Calculated properties

(10-10) wurtzite GeC surface (P6<sub>3</sub>mc, No. 186), 8.4 Å slab, dangling bonds saturated with H
functional: HSE06@PBE
ionisation energy: 4.97 eV

(11-20) ordered Hg<sub>0.5</sub>Zn<sub>0.5</sub>O surface (P3m1, No. 156), 5.1 Å slab
functional: PBE0+D3(BJ)
ionisation energy: 7.42 eV